First-principles data

## scandium tin bismuth telluride Sc4SnBiTe2 (No. 10)
r²SCAN+rVV10 results
imaginary part of the interband dielectric function at 0.5 eV: 4.9
imaginary part of the interband dielectric function at 0.75 eV: 8.9
imaginary part of the interband dielectric function at 1 eV: 11
imaginary part of the interband dielectric function at 1.25 eV: 12
imaginary part of the interband dielectric function at 1.5 eV: 14
imaginary part of the interband dielectric function at 2 eV: 13

## rubidium sodium neptunium oxide RbNa2Np2O7 (No. 139)
r2SCAN meta-GGA results
E above hull: 58 meV/atom
cohesive energy (E_coh): 5.38 eV/atom
D_calc: 6.59 g/cc
DFT+SOC formation energy: -2.783 eV/atom

## Ba2Pb(OH)6 (No. 148)
r²SCAN+rVV10 results
E above hull: 30 meV/atom
cohesive energy (E_coh): 4.26 eV/atom
D_calc: 5.36 g/cc
DFT+SOC formation energy: -1.666 eV/atom

## Zr3NiPt2ZnAl2 (Amm2)
r2SCAN meta-GGA results
C11: 170 GPa
C12: 150 GPa
C13: 150 GPa
C22: 231 GPa
C23: 97.2 GPa
C33: 232 GPa

## Ba2SrTi2O7 (I4/mmm)
HSE06 hybrid DFT results
theoretical minimum direct band gap: 3.60 eV
theoretical band gap with SOC: 3.45 eV

## Ca2Cu2Zn3 (C2/m)
r2SCAN meta-GGA results
imaginary part of the interband dielectric function at 0.5 eV: 80
imaginary part of the interband dielectric function at 0.75 eV: 52
imaginary part of the interband dielectric function at 1 eV: 34
imaginary part of the interband dielectric function at 1.25 eV: 20
imaginary part of the interband dielectric function at 1.5 eV: 13
imaginary part of the interband dielectric function at 2 eV: 8.0

## sodium calcium lanthanum chloride NaCaLaCl6 (No. 163)
r²SCAN+rVV10 results
principal component of the electric field gradient at the chlorine site: -3.81 ×10²¹ V/m²
Cl quadrupolar asymmetry parameter ηQ: 0.32
magnitude of the Cl quadrupole coupling constant: 7.53 MHz
highest nuclear quadrupole resonance frequency of chlorine: 3.83 MHz

## intermetallic Sr3Ca12Mg (No. 123)
r2SCAN meta-GGA results
principal component of the electric field gradient at the magnesium site: 0.27 ×10²¹ V/m²
Mg quadrupolar asymmetry parameter ηQ: 0.00
magnitude of the Mg quadrupole coupling constant: 1.31 MHz
highest nuclear quadrupole resonance frequency of magnesium: 0.394 MHz

## CaNi2Sn2 (C2/m)
r2SCAN meta-GGA results
optical absorption per unit volume of a small spherical particle in water between 400 and 700 nm: 23 μm²/μm³
optical absorption per unit volume of a small spherical particle in water between 700 and 1350 nm: 6.7 μm²/μm³

## intermetallic Hf6Co5 (No. 71)
r2SCAN meta-GGA results
magnetic polarization J: 0.21 T
P(EF): 42 %

## La2PdSi3 (Fmmm)
r2SCAN meta-GGA results
N_5d(EF) of La in states/(eV·La atom): 1.10
N_4f(EF) of La in states/(eV·La atom): 0.086
N_4d(EF) of Pd in states/(eV·Pd atom): 0.23
N_3p(EF) of Si in states/(eV·Si atom): 0.28

## lithium silver fluoride LiAg5F8 (No. 5)
r2SCAN meta-GGA results
electron effective mass at 18° from the c axis: 5.1 m₀
b-axis electron effective mass: 14 m₀
me* at 18° from the (100) plane normal: 15 m₀